[r2SCAN shifted to the HSE06 gap] beta-sodium bisulfate: principal refractive index at 589 nm (axis nearly normal to the ab plane) = 1.51, refractive index n_b at 589 nm = 1.52, 589 nm refractive index along an indicatrix axis inclined at 8° to a = 1.53 [observed: NaHSO4 (triclinic, P-1): refractive index 1.459 (at 589 nm, single value)]